Computed values

At the r2SCAN+U, for one domain at 0 K level, tetragonal RbNa₂CrO₄ (space group I-42m) shows a magnitude of d33 along [001] of 0.0 pC/N. According to r2SCAN, for one domain at 0 K, tetragonal ordered Cd₀.₂Zn₀.₈O (space group I-4m2) has a magnitude of d33 along [001] of 0.0 pC/N. According to r2SCAN+rVV10, for one domain at 0 K, zinc-blende calcium selenide has a magnitude of d33 along [001] of 0.0 pC/N. At the r2SCAN, for one domain at 0 K level, zinc-blende ZnS (space group F-43m) shows a magnitude of d33 along [001] of 0.0 pC/N. According to r2SCAN, for one domain at 0 K, tetragonal Li₂HgSiO₄ (space group I-42m) has a magnitude of d33 along [001] of 0.0 pC/N. At the r2SCAN, for one domain at 0 K level, TaRuSb (space group F-43m) shows a magnitude of d33 along [001] of 0.0 pC/N. According to r2SCAN, for one domain at 0 K, orthorhombic Cu₂ZnSiSe₂S₂ (space group Pmn2₁) has a magnitude of d33 along [001] of 1.6 pC/N. According to r2SCAN, for one domain at 0 K, rhombohedral aluminum monosulfide (AlS) (space group R3m) has a magnitude of d33 along [001] of 0.5 pC/N. At the r2SCAN, for one domain at 0 K level, tetragonal ordered Ga₀.₅Al₀.₅Sb (space group P-4m2) shows a magnitude of d33 along [001] of 0.0 pC/N. At the r2SCAN, for one domain at 0 K level, trigonal lanthanum borogermanate (LaGeBO₅) (space group P3₁) shows a magnitude of d33 along [001] of 1.2 pC/N. According to r2SCAN, for one domain at 0 K, orthorhombic Mg₂CdS₃ (space group Fdd2) has a magnitude of d33 along [001] of 0.0 pC/N. According to r2SCAN+rVV10, for one domain at 0 K, tetragonal ordered MgSe₀.₅S₀.₅ (space group P-4m2) has a magnitude of d33 along [001] of 0.0 pC/N. According to r2SCAN, for one domain at 0 K, tetragonal HgBeS₂ (space group I-42d) has a magnitude of d33 along [001] of 0.0 pC/N. At the r2SCAN, for one domain at 0 K level, orthorhombic magnesium germanium nitride shows a magnitude of d33 along [001] of 6.1 pC/N.